Q: What does HSE06 give for tetragonal SrAgAl3Ga3 (P4mm) ((100) in-plane biaxial strain of -1%)?
A: The volume per atom is 20.4 Å3/atom.

Q: What does PBEsol give for tetragonal Sc5RhZn4 (P4/mmm)?
A: The E_form is -0.50 eV per atom.

Task: estimate the PBEsol result for tetragonal RePt6Zn (P4/mmm).
Answer: volume per atom 14.7 Å3/atom

Task: estimate the PBEsol result for tetragonal BaMoS4 (I4_1/a).
Answer: calculated direct band gap 0.993 eV

Q: What does PBEsol give for trigonal TiVCSi (P-3m1) (-0.8% axial strain in the [0001] direction)?
A: The calculated E_gap is 0.00 eV.

Q: What does PBEsol give for AgCNS (C2/c) (remark: doubtful: it relaxed to a cell whose proportions differ from the given one's by over 8%)?
A: The calculated direct band gap is 2.516 eV.

Q: What does r2SCAN+D3(BJ) give for monoclinic C5FeO5 (C2/c) ((001) in-plane biaxial strain of -1%) (remark: doubtful)?
A: The orientationally averaged effective hole mass (harmonic average) is 6.154 m₀.

Q: What does LDA give for BaLi4P2 (R-3m) (remark: doubtful: it includes the strain energy of another functional's geometry)?
A: The E_form is -0.88 eV per atom.

Q: What does r2SCAN give for Y2Pb (P4/nmm)?
A: The D_calc is 7.153 g cm⁻³, the average nearest-neighbor distance is 3.204 angstrom, the unit-cell parameter a is 4.580 angstrom, the c-axis lattice parameter is 8.522 angstrom and the average nearest-neighbor distance at the 9-coordinate Pb site is 3.287 angstrom.

Task: estimate the HSE06 result for tetragonal AgAl3As2Se2 (P-4m2).
Answer: m_e* 0.16 m₀

Task: estimate the PET-MAD-S 1.6 (machine-learned potential) result for hexagonal RhAl3 (P6_3/mmc).
Answer: compression modulus 131 GPa

Q: What does r2SCAN+SOC give for CaInPb (P63/mmc) (at 2 GPa)?
A: The volume per atom is 27.2 Å3/atom.

Q: What does HSE06 give for CaYCu2Sn2 (P-3m1)?
A: The wavenumber of the lowest-lying optical phonon at the Brillouin zone centre (negative if imaginary) is -43.73 1/cm.

Task: estimate the PBEsol result for Ga4AlSb5 (Cm) (+1.5% uniaxial strain along [0001]) (remark: doubtful: it relaxed to a cell whose proportions differ from the given one's by over 8%).
Answer: volume per atom 29.0 Å3/atom

Task: estimate the DD-r2SCANH result for orthorhombic LaTaO4 (lanthanum orthotantalate) (Pbca).
Answer: calculated direct band gap 4.899 eV

Task: estimate the HSE06 result for tetragonal Sr3In2O6 (I4/mmm).
Answer: calculated direct band gap 3.191 eV and median photon energy of the optical transitions 9.834 eV

Q: What does MS0 give for trigonal Rb2LiCrI6 (P-3m1) ((0001) in-plane biaxial strain of -2.25%)?
A: The largest atomic spin magnetic moment is 2.999 Bohr magnetons.

Task: estimate the MACE-MPA-0 (machine-learned potential) result for tetragonal GaBP2 (P-4m2).
Answer: compression modulus 96 GPa

Q: What does TPSS give for cadmoselite (cadmium(II) selenide) ([11-20], [0001] shear strain component = +2.25%)?
A: The m_e* is 0.08 m₀.
As measured, unstrained CdSe (P63mc) has an electron mass of 0.13 m_e (at Γ).

Q: What does rev-vdW-DF2 give for InGa2TeSe2 (P3m1) (-1% biaxial strain in the (0001) plane)?
A: The E(ε) − E(0) is 1.597 meV/atom and the average in-plane normal stress (+ tensile, − compressive) is -0.858 GPa.

Task: estimate the r2SCAN result for orthorhombic LaRuC2 (Cmcm) ([001], [100] shear strain component = +3%).
Answer: average DOS within approximately ±0.2 eV of the Fermi level 0.505 states/eV per atom, E(ε) − E(0) 4.570 meV/atom and shear stress σ_s 3.414 GPa

Task: estimate the HSE12 result for rhombohedral ordered Cs0.25Rb0.75GdS2 (R-3m).
Answer: orientationally averaged effective hole mass (harmonic average) 0.530 m₀, polycrystalline shear modulus in the Voigt-Reuss-Hill approximation 26.87 GPa, Young's modulus E in the Hill approximation 66.95 GPa, elastic constant C11 86.82 GPa, elastic constant C12 24.04 GPa and elastic constant C13 23.65 GPa

Task: estimate the PBEsol result for hexagonal Ti3GaN2 (P6_3/mmc).
Answer: calculated E_gap 0.00 eV

Task: estimate the r2SCAN result for Fe4CoSn2 (R-3m).
Answer: average DOS within approximately ±0.2 eV of the Fermi level 0.437 states/eV per atom, DOS spin polarization near E_F -33.39 % and largest atomic spin magnetic moment 2.839 Bohr magnetons

Task: estimate the mBEEF result for orthorhombic Ag2InAsS4 (Ama2) (remark: doubtful: it includes the strain energy of another functional's geometry).
Answer: E_form -0.27 eV per atom

Q: What does PBEsol give for rhombohedral LiTaS3 (R3c)?
A: The E_form is -1.00 eV per atom.

Q: What does WC give for trigonal ordered In2.5Al0.5N2As (P3m1)?
A: The calculated E_gap is 0.00 eV.

Q: What does MACE-MPA-0 (machine-learned potential) give for orthorhombic ordered HfS0.5Se0.5Te (Pmm2) (pressure: 1.5 GPa)?
A: The volume per atom is 28.1 Å3/atom.

Q: What does r2SCAN give for tetragonal VRe7 (P4/mmm)?
A: The calculated E_gap is 0.00 eV.

Q: What does HSE06+D3 give for alpha-ruthenocene (C10H10Ru) ([100], [001] shear strain component = +1.5%)?
A: The calculated E_gap is 5.18 eV.

Task: estimate the PBEsol result for LiYbGa (P-6m2) (remark: 4f levels left out).
Answer: calculated E_gap 0.00 eV

Task: estimate the HISS result for tetragonal Pt5Ni2 (I4/mmm) (remark: doubtful: the run may have ended in a false, metastable or unconverged electronic or spin state).
Answer: net magnetic moment μ 0.59 Bohr magnetons per atom